First-principles data

Compound & Space group & Case & Functional & Result \\
\hline
NbMoF6 & P4/mmm & - & PET-OMat-S (machine-learned potential) & volume 18.3 Å³/atom \\
BiInSb6Te12 & P1 & Cd atom occupying a Sb lattice site (site 4 of 6), 1-in-12 replacement & rVV10 & substitution energy 0.01 eV \\